DFT results

transition-state theory on HSE06//r²SCAN+rVV10 with r²SCAN+rVV10's prefactor predicts that one Na adatom on H/Si(100)-(2×1) with H–Si–Si–H dimers (remark: the same calculation in r2SCAN+rVV10 missed its lab check on barriers; may depend on the cell and k-mesh) has a jump rate per path in the next-easiest direction after the easiest at 25 °C of 3.5e+06 s⁻¹, a jump rate per path in the next-easiest direction after the easiest at 100 °C of 3.8e+07 s⁻¹, a jump rate per path in the next-easiest direction after the easiest at 250 °C of 5.8e+08 s⁻¹ and a jump rate per path in the next-easiest direction after the easiest at 400 °C of 2.6e+09 s⁻¹.